Compound & Symmetry & Case & Functional & Remark & Ionization energy [eV] \\
\hline
monoclinic NaYO$_{2}$ & C2/c, No. 15 & (24-1) slab, NaYO$_{2}$-terminated, with NaYO$_{2}$ beneath, from the bulk band edges & r2SCAN & - & 4.91 \\
monoclinic Sr$_{4}$Ga(CN$_{2}$)N$_{3}$ & P2$_{1}$/c, No. 14 & (010) slab, terminated by a half-occupied layer of Sr, with Sr beneath, from the bulk band edges & r2SCAN & - & 2.09 \\
rhombohedral Sr$_{7}$Hf(BO$_{3}$)$_{6}$ & R-3, No. 148 & (10-11) slab, Sr-terminated, with O beneath, from the bulk band edges & r2SCAN & - & 4.90 \\
trigonal BaSr$_{2}$MgSi$_{2}$O$_{8}$ & P-3m1, No. 164 & (11-20) slab, terminated by 2 O, with BaSr$_{2}$MgSi$_{2}$O$_{4}$ beneath, from the bulk band edges & HSE06 & - & 7.18 \\
niocalite (Ca$_{7}$NbSi$_{4}$O$_{17}$F) & - & (11-1) slab, terminated by a half-occupied layer of O, with Ca beneath, from the bulk band edges & HSE06 & - & 7.04 \\
triclinic NbSbF$_{10}$ & P-1, No. 2 & (001) slab, F-terminated, with F beneath, from the bulk band edges & HSE06 & - & 12.33 \\
MgNiO2 & I41/amd & (101) surface, ending in NiO over MgO, from the bulk band edges & r2SCAN+U & - & 5.78 \\
orthorhombic KPrF$_{4}$ & Pnma, No. 62 & (001) slab, K-terminated, with F beneath, from the bulk band edges & r2SCAN & 4f levels left out & 7.14 \\
monoclinic Ce$_{3}$Si$_{2}$S$_{8}$Br & C2/c, No. 15 & (110) slab, terminated by a half-occupied layer of Br, with Ce beneath, from the bulk band edges & r2SCAN & - & 5.32 \\
monoclinic ZrSe$_{2}$S & P2$_{1}$/m, No. 11 & (100) slab, Se-terminated, with Zr beneath, from the bulk band edges & r2SCAN+rVV10 & - & 5.50 \\
rhombohedral Ba$_{3}$In$_{4}$O$_{9}$ & R32, No. 155 & (01-12) slab, BaO-terminated, with O beneath, from the bulk band edges & HSE06 & - & 4.94 \\
NASICON-type MnTi$_{4}$(PO$_{4}$)$_{6}$ & - & (01-12) slab, P-terminated, with 2 O beneath, from the bulk band edges & HSE06 & - & 10.37 \\